Calculated properties

r2SCAN run on substitutional P on Si site 3 of plane 3, with 4 Si nearest neighbors, in sample 2 of an amorphous Co0.50Si0.50 contact to Si finished: volume change on adding the dopant = 0.0846 Å^3, energy change remaining after removal of the dopant = 0.00032 eV, residual volume change after dopant removal (absolute value) = 0.53 Å^3